Simulation summary

an N vacancy with added Cl near the interface of SiO2 on the polar faces of GaN, 1.3 Å into the GaN from interface 1, the Ga face, (0001), of GaN against SiO2
functional: hybrid DFT (HSE06)
remark: one site in one model; shallow levels aren't counted
charge state with minimum formation energy at the GaN VBM: 2 e
stable charge state for the Fermi level at the GaN conduction band minimum: 0.00 e